First-principles data

HISS gives H interstitial in low-density amorphous InGaZnO4 (5.24 g/cm³) (model 5 (168 atoms/cell)) (remark: a learned potential made the glass; the activation energy is too high, to judge by measurements) a long-range migration barrier from the deepest site (charge +1) of 1.45 eV.